crystal  system  method  remark  result
α-molybdenum(IV) telluride  As-on-Te substitution  HSE06 hybrid DFT  -  dNN(As–Mo) at q = 0 2.50 angstrom; Δr(As) from the lattice site, q = 0 0.15 angstrom
Sr-substituted wurtzite Zn0.67Mg0.33O (4.17% cation-site substitution)  zero pressure, one Zn30Mg16Sr2O48 SQS, single-domain state  r2SCAN meta-GGA  the same calculation in r2SCAN+rVV10 missed its lab check  piezoelectric charge coefficient (d33) 16.4 pm/V; piezoelectric charge coefficient (d31) -7.4 pm/V; piezoelectric charge coefficient (d15) -11.1 pm/V; d33,f (clamped film, along c) 8.03 pm/V
polar orthorhombic (Pca21) Hf0.5Zr0.5O2 with Ge on 6.25% of the cation sites  (001) film at -2% biaxial strain, one quasi-random Hf15Zr15Ge2O64 cell, single domain, axis 1 the long one and 3 along the polarization as counted from fluorite  DFT (PBEsol)  not checked against measurements  stiffness tensor element c44 85 GPa; stiffness tensor element c55 86 GPa; stiffness tensor element c66 132 GPa
adsorbate-free Ag(111) surface  ordered monolayer of the thiol C4H10S (R-SH → RS* + ½ H2, R = butyl), 2-molecule cell, 5.56 molecules/nm²  rev-vdW-DF2  not checked against measurements  bare-substrate work function 4.77 eV
gas-phase reaction GeEt3 → GeEt2 + Et  -  a collision-limit estimate on ωB97M(2)//PBE0-D3(BJ)  not checked against measurements  maximum possible log10 k∞ at 200 °C, k∞ in s⁻¹ -1.8; maximum possible log10 k∞ at 300 °C, k∞ in s⁻¹ 2.0; maximum possible log10 k∞ at 400 °C, k∞ in s⁻¹ 4.6
monoclinic hafnium dioxide  Au-on-Hf substitution, charge 0, spin 1/2, about C1 symmetry, nucleus: Hf with 7 O at 2.04 to 2.26 Å, 2.1 Å from the atom with the most spin  HSE06 hybrid DFT  this charge is never the stable one; the isotropic part lacks core polarization  A_iso(¹⁷⁷Hf) -19.6 MHz; axial part (A∥ − A_iso)/2 of the ¹⁷⁷Hf hyperfine tensor -0.88 MHz
bare Ru(0001) slab  Cl atom (bonded to W) of intact adsorbed WCl5, adsorption density 0.99 nm⁻²  r2SCAN+rVV10  at best metastable, as a reacted form is lower  r(Cl-W) 2.34 angstrom; vertical distance above the highest heavy atom of the adsorbate-free surface 4.5 angstrom
gaseous ZrF2(NH2)  name: amidodifluorozirconium  CCSD(T)//ωB97X-D3(BJ)  not checked against measurements  IP_vert 7.24 eV; adiabatic ionisation energy 7.10 eV; vertical electron affinity 0.70 eV; EA_ad 0.75 eV; anion VDE 0.76 eV
amorphous Si2N2O with 1.7 NH2, 3.4 OH and 3.4 NH per nm²  etch step (*NH)(*O)SiF2 + HCl(g) → (*O)SiClF2···*NH2 (HCl adding across the Si-N back bond; once the site has reacted with 1 HF), at the Si that starts bonded to F at 1.58, F at 1.60, O at 1.62 and N at 1.68 Å, 1.18 nm² cell  r2SCAN+rVV10  one patch of a glass that a learned potential made; one site of one small amorphous model; other bonds change too; the saddle covers only a later part of the step; the surface is metastable, as it has a lower form  Si-Cl distance at the transition state (a bond that the reaction forms) 2.72 Å; N-H distance at the transition state (a bond that the reaction forms) 1.02 Å; scissile Cl–H bond length in the transition structure 2.33 angstrom
orthorhombic Hf0.5Zr0.5O2(100) on amorphous SiO2  Zr atom (bonded to 6 O at 2.00 to 2.73 Å; 1.8 Å from the defect's centre; 1.3 Å into the orthorhombic Hf0.5Zr0.5O2 from the interface) at an O vacancy (charge 0; 0.4 Å into the orthorhombic Hf0.5Zr0.5O2 from the interface) in a stack  PBEsol ΔSCF on HSE06 geometries  atoms' shifts narrowly missed their lab check; one small model of the interface; the alloy is an ordered stand-in  core-level Zr 3d binding-energy shift (relative to the mean line inside the orthorhombic Hf0.5Zr0.5O2 without the defect) -1.45 eV; initial-state part of the Zr 3d shift (relative to the mean line inside the orthorhombic Hf0.5Zr0.5O2 without the defect) -0.98 eV; final-state term of ΔEB(Zr 3d) relative to the mean EB inside defect-free orthorhombic Hf0.5Zr0.5O2 -0.47 eV
bilayer-stepped 4H-SiC(0001), otherwise H-saturated  reaction SiCl3CH3(g) → SiCl2CH3* + Cl* (dissociative adsorption; SiCl2CH3 goes to the C atom and Cl to the Si atom) at an atom of a step's edge and a top atom bonded to it (bare C and bare Si), slab model with a 2.62 nm² lateral cell  r2SCAN+rVV10  not checked against measurements  E_ads before reaction (negative = bound) -0.73 eV; reaction energy relative to the separated reactants -1.96 eV
hafnon (hafnium(IV) silicate)  As-on-Hf substitution  DD-RSH-CAM  a charge may not be stable; this method missed its lab check  (0/1+) donor level above the valence band 3.02 eV; (0/1+) donor level below the conduction band 5.85 eV; (1−/0) acceptor level above the valence band 3.09 eV; (1−/0) acceptor level below the conduction band 5.78 eV
isolated neutral Al–La atom pair  ΔE = E_pair − ΣE_atom, lowest electronic state identified  scalar-relativistic Hartree-Fock  not checked against measurements  interaction energy at a separation of 0.25 Å 7739.7 eV; interaction energy at a separation of 0.3 Å 5152.1 eV; interaction energy at a separation of 0.35 Å 3526.9 eV; interaction energy at a separation of 0.4 Å 2468.7 eV; interaction energy at a separation of 0.45 Å 1784.6 eV; interaction energy at a separation of 0.5 Å 1332.8 eV
amorphous silicon oxycarbide with 9% C and no H (modelled as Si42C10O64)  reaction Si-O + HF → Si-F + H-O of one molecule with one Si-O bond, at one 1.67 Å bond picked for a low transition state, with the attacked Si bonded to 4 O, and the leaving O to 2 Si at an angle of 133° to the bond  r2SCAN+rVV10  not checked against measurements; the glass is a bond-switching model  reactant complex energy with respect to the isolated molecule and the empty glass -0.55 eV
2-atom Au cluster on the Ta(110) surface  most favorable adsorption geometry found, cluster unreacted with the surface  RPBE  the same calculation in r2SCAN+rVV10 missed its lab check  energy released per atom when isolated adatoms aggregate into the cluster (positive if exothermic) -0.07 eV; reaction energy for cluster(N) → cluster(N−1) + isolated adatom, all adsorbed -0.14 eV; per-atom energy with the bulk metal as zero -1.15 eV; cohesive energy per atom of the adsorbed cluster, including its bonding to the surface, vs. free atoms (positive = bound) 3.61 eV
gaseous MoI  name: molybdenum monoiodide  ωB97M-V without VV10//ωB97X-D3(BJ)  -  μ 5.25 D
gaseous Si(SiH3)F3  name: trifluoro(silyl)silane  ωB97X-D3(BJ)  -  ZPE correction 0.944 eV; harmonic wavenumber of the lowest-frequency vibration 74 cm-1; harmonic wavenumber of the highest-frequency mode 2274 cm-1
Cu(111) (clean surface)  RuO4 adsorbed on a full inhibitor layer of 2,2,6,6-tetramethyl-3,5-heptanedione (enol) (bound by Hthd → C11H19O2* + ½ H2; 1.3 per nm²), 1.48 nm² of surface per supercell  transition-state theory on rev-vdW-DF2//r2SCAN+rVV10  not checked against measurements; the inhibitors move aside, over an unknown barrier; with estimated vibrations  Arrhenius activation energy of molecular desorption at 250 °C 2.98 eV; log10 of the first-order rate constant for molecular desorption in s⁻¹ at 150 °C -18.5; log10 of the first-order rate constant for molecular desorption in s⁻¹ at 250 °C -11.7; log10 of the first-order rate constant for molecular desorption in s⁻¹ at 350 °C -7.1
sapphire (aluminium oxide)  Li interstitial defect, in the energetically most favorable arrangement on its migration route  HSE06 hybrid DFT  a rival form or path lies close; not checked against measurements  relaxation volume (charge state +1, electron reservoir at the VBM) 4.0 Å³; relaxation volume in charge state +1 with the Fermi level at the conduction band minimum 12.2 Å³
amorphous Si36F8O68 representing fluorosilicate glass (SiOF) with 7 at.% F  reaction Si-O + NH3 → Si-NH2 + H-O of one molecule with one Si-O bond, lowest among the bonds of this kind examined  r2SCAN+rVV10  this method missed its lab check on reaction energies; the glass is a bond-switching model  energy of the product minus that of the free molecule plus the empty glass -0.07 eV
the reaction Ir(EtCp)(cod)(g) + 9/4 (CH3)3CNH2(g) → Ir(s) + 87/8 C2H4(g) + 9/4 HCN(g)  cod: 1,5-cyclooctadiene  ωB97M(2) with measured sublimation enthalpies  the same calculation in ωB97M-V missed its lab check  298 K reaction enthalpy 11.54 eV
amorphous 2:3:1 indium-gallium-zinc oxide  Ga atom (neighbours O at 1.82, 1.84, 1.88 and 1.88 Å; nearest metal Zn at 3.01 Å; 2.92 Å from the defect) at interstitial H (charge 0; as H on metal; nearest metals Zn at 1.8 Å, Ga at 2.6 Å, Ga at 2.7 Å, Ga at 2.9 Å and Zn at 3.1 Å)  LAK on r2SCAN geometries  a learned potential made the glass; the isotropic part lacks core polarization; this form is never the stable one in HSE06  isotropic hyperfine parameter for ⁶⁹Ga -29.2 MHz; principal value of A(⁶⁹Ga) with the smallest magnitude -28.2 MHz; ⁶⁹Ga hyperfine principal value (intermediate in magnitude) -28.7 MHz; ⁶⁹Ga HFC tensor principal value of greatest magnitude -30.6 MHz
H-containing amorphous SiOCN (11 at.% H, simulated as Si40O40N18C10H14)  reaction Si-N + H2O → Si-OH + H-N of one molecule with one Si-N bond, lowest among the bonds of this kind examined  r2SCAN on r2SCAN+rVV10 geometries  the same calculation in r2SCAN+rVV10 missed its lab check on reaction energies; the glass is a bond-switching model  energy of the product minus that of the free molecule plus the empty glass -1.40 eV
the gas-phase dissociation GeClBr3⁻ → GeBr3⁻ + Cl  -  ωB97M-V//ωB97X-D3(BJ)  not checked against measurements  fragmentation energy at 0 K 2.00 eV
gas-phase reaction InH2(CF3) → InH + CHF3  -  ωB97M-V//PBE0-D3(BJ)  not checked against measurements  ΔrH(298 K) -24.7 kJ mol⁻¹; ΔG (298 K, 1 bar) -58 kJ mol⁻¹; ΔG (500 K, 1 bar) -81 kJ mol⁻¹; ΔG (700 K, 1 bar) -102 kJ mol⁻¹
gaseous B(O)Me  name: methyloxoboron  binary-encounter-Bethe (BEB) theory on Hartree-Fock orbitals with an ωB97M-V threshold  not checked against measurements  total EI cross section (200 eV) 4.64 Å²; total EI cross section (500 eV) 2.81 Å²; total EI cross section (1000 eV) 1.72 Å²
NiCl2(10-14) facet  reaction Ni* + 2 Cl* + H2O(g) → Ni vacancy + NiCl(OH)(g) + HCl(g) at a top Ni atom (originally bonded to 5 Cl), periodic surface cell, 1.44 nm² in area  HSE06-D3(BJ)//r2SCAN+rVV10  r2SCAN+rVV10 missed its lab check on which materials etch  overall reaction energy per removed atom 4.15 eV
amorphous InGaZnO4 with 6.9 OH per nm²  tetrakis(dimethylamido)hafnium adsorbed on a full inhibitor layer of aniline (bound by aniline + OH* → C6H6N* + H2O; 4.3 per nm²), 1.16 nm² cell  transition-state theory on optB88-vdW//r2SCAN+rVV10  not checked against measurements; one patch of a glass that a learned potential made; the slab has a lower form; with estimated vibrations  Arrhenius activation energy of molecular desorption at 250 °C 0.95 eV; log10 of the first-order rate constant for molecular desorption in s⁻¹ at 150 °C 7.7; log10 of the first-order rate constant for molecular desorption in s⁻¹ at 250 °C 9.9; log10 of the first-order rate constant for molecular desorption in s⁻¹ at 350 °C 11.4
a-Al2O3 on a-InGa3Zn2O8  O atom (bonded to 1 H at 0.96 Å, 1 Al at 1.88 Å and 1 Ga at 1.97 Å; bonded to the added H; 0.4 Å into the amorphous Al2O3 from the interface) at an O vacancy with added 2 H (charge +2; 0.9 Å into the amorphous InGa3Zn2O8 from the interface) in a stack  HSE06 hybrid DFT  one small model of the interface; includes a wider rearrangement of the stack  q_IAO(O) in the ground state -0.79 e
clean molybdenum (110) surface  reaction TiCl2* → TiCl* + Cl* (further dissociation; following TiCl4 → TiCl3* + Cl* and then TiCl3* → TiCl2* + Cl*; the grafted Ti is bonded to four Mo of the surface), slab model with a 1.12 nm² lateral cell  transition-state theory on r2SCAN+rVV10  not checked against measurements  log10 of the rate constant in s⁻¹ from the start of the path at 100 °C 6.8; log10 of the rate constant in s⁻¹ from the start of the path at 200 °C 8.0; log10 of the rate constant in s⁻¹ from the start of the path at 300 °C 8.8; log10 of the rate constant in s⁻¹ from the start of the path at 400 °C 9.4
Cl occupying an Al site at the coincidence-site-lattice Σ5 (310)[001] symmetric tilt boundary in θ-CuAl2  Γ = 1/0.91 atoms/nm²  DFT (PBEsol)  not checked against measurements  solute segregation energy to the energetically preferred site from a substitutional site in bulk CuAl2 (negative if bound) -1.40 eV
NO adsorbed on Si(100)-(2×1), with one F on each dimer atom  coverage 0.85 per nm², reacted: its N on 2 Si, its O on 1 Si, inserted into a surface bond, and in the surface 2 Si-Si bonds opened  ωB97M-V//r2SCAN+rVV10  not checked against measurements; other products may be lower  adsorption energy with surface reaction, referenced to the gas-phase molecule (exothermic negative) -1.91 eV